First-principles data

With r2SCAN meta-GGA, we obtain for NaAg5Po2F2 (space group I4/mmm) a density of states within about 0.4 eV of the Fermi energy of 0.119 states/eV per atom.
Calculations on Ta6CN5 (space group R32) with HSE06 hybrid DFT yield a density of states within about 0.4 eV of the Fermi energy of 0.282 states/eV per atom.
With optB88-vdW, we obtain for TaVIr2O8 (space group Immm) (+1% biaxial strain in the (001) plane, other dimensions held) a density of states within about 0.4 eV of the Fermi energy of 0.405 states/eV per atom, an electron spin polarization in an energy window around EF of 29.64 % and a largest atomic spin magnetic moment of 1.119 μB.
Calculations on Ba2Zn3 (space group C2/m) with HSE06 hybrid DFT yield a density of states within about 0.4 eV of the Fermi energy of 0.599 states/eV per atom.
With DFT-LDA, we obtain for CoCu4 (space group C2/m) a density of states within about 0.4 eV of the Fermi energy of 0.602 states/eV per atom, an electron spin polarization in an energy window around EF of -44.05 % and a largest atomic spin magnetic moment of 1.394 μB.
Calculations on Mg2CoZn3 (space group R-3m) with r2SCAN+rVV10 yield a density of states within about 0.4 eV of the Fermi energy of 0.439 states/eV per atom.
With LAK, we obtain for Y3LuGa3B (space group Cm) a density of states within about 0.4 eV of the Fermi energy of 0.611 states/eV per atom.
With rVV10, we obtain for Mn2Co4In3Ga3 (space group I4/mmm) a density of states within about 0.4 eV of the Fermi energy of 0.630 states/eV per atom, an electron spin polarization in an energy window around EF of -12.64 % and a largest atomic spin magnetic moment of 2.561 μB.
With HSE06 hybrid DFT, we obtain for VMo3 (space group Immm) a density of states within about 0.4 eV of the Fermi energy of 0.421 states/eV per atom.
Calculations on WIn2AsO8 (space group Cmmm) (in the WIn2SbO8 lattice) with DFT (PBEsol) yield a density of states within about 0.4 eV of the Fermi energy of 0.104 states/eV per atom.
With DFT (PBEsol), we obtain for Ru3WO8 (space group Immm) a density of states within about 0.4 eV of the Fermi energy of 0.498 states/eV per atom, a G_VRH of 91.97 GPa, a Hill-averaged Young's modulus of 248.2 GPa, a highest Γ-point phonon frequency of the simulation cell of 775.6 cm^-1, a Voigt-Reuss-Hill Poisson ratio ν_VRH of 0.349 and a speed of sound (longitudinal, polycrystalline) of 7.022 km s⁻¹.
With DFT (PBEsol), we obtain for Zr3Co4Ge4 (space group Immm) (-2.4% biaxial strain in the (001) plane) a density of states within about 0.4 eV of the Fermi energy of 0.689 states/eV per atom, an E_strained − E_unstrained of 19.59 meV atom⁻¹ and an average in-plane normal stress (+ tensile, − compressive) of -9.500 GPa.
Calculations on RuPtCuAl3 (space group I4/mmm) with r2SCAN meta-GGA yield a density of states within about 0.4 eV of the Fermi energy of 0.228 states/eV per atom and a highest Γ-point phonon frequency of the simulation cell of 386.1 cm^-1.
Calculations on Hf2ZrCo3Ni3Ga3 (space group Imm2) with AM05 yield a density of states within about 0.4 eV of the Fermi energy of 0.815 states/eV per atom and a largest atomic spin magnetic moment of 0.000 μB.
With MS1, we obtain for TiCu2Pd (space group P4/mmm) a density of states within about 0.4 eV of the Fermi energy of 0.805 states/eV per atom, an electron spin polarization in an energy window around EF of 31.13 % and a largest atomic spin magnetic moment of 0.926 μB.
Calculations on Ti3Ta2NbMn3Ru3 (space group Cmm2) with r2SCAN meta-GGA yield a density of states within about 0.4 eV of the Fermi energy of 0.267 states/eV per atom, a highest Γ-point phonon frequency of the simulation cell of 341.7 cm^-1 and an energy of mixing ΔE_mix (reference states: TiNbMnRu and TiTaMnRu, both in space group P4mm) of 0.494 meV atom⁻¹.
With BLYP, we obtain for AgInAl3 (space group I4mm) (remark: doubtful) a density of states within about 0.4 eV of the Fermi energy of 0.293 states/eV per atom.
Calculations on Mg3LaAl8 (space group P3m1) with r2SCAN meta-GGA yield a density of states within about 0.4 eV of the Fermi energy of 0.389 states/eV per atom.
Calculations on Mg2PtAuGa (space group C2/c) with HSE06 hybrid DFT yield a density of states within about 0.4 eV of the Fermi energy of 0.258 states/eV per atom and a highest Γ-point phonon frequency of the simulation cell of 283.3 cm^-1.
Calculations on Sc2ZrTiIn2 (space group P-3m1) with optB86b-vdW yield a density of states within about 0.4 eV of the Fermi energy of 1.041 states/eV per atom, an electron spin polarization in an energy window around EF of 9.25 % and a largest atomic spin magnetic moment of 1.218 μB.
Calculations on ScTi2Co3 (space group P4/mmm) with BLYP+SOC yield a density of states within about 0.4 eV of the Fermi energy of 1.006 states/eV per atom.
Calculations on In3Ga3As2Bi4 (space group Pmm2) with TPSS yield a density of states within about 0.4 eV of the Fermi energy of 0.127 states/eV per atom.
With r2SCAN meta-GGA, we obtain for Zr10AgAu (space group C2/m) a density of states within about 0.4 eV of the Fermi energy of 1.229 states/eV per atom, a G_VRH of 29.02 GPa, a Hill-averaged Young's modulus of 79.39 GPa, a Voigt-Reuss-Hill Poisson ratio ν_VRH of 0.368, a speed of sound (longitudinal, polycrystalline) of 4.248 km s⁻¹ and a polycrystalline shear wave velocity of 1.941 km s⁻¹.
With DFT-LDA, we obtain for hexagonal zirconium(II) oxide (space group P-62m) a density of states within about 0.4 eV of the Fermi energy of 0.120 states/eV per atom.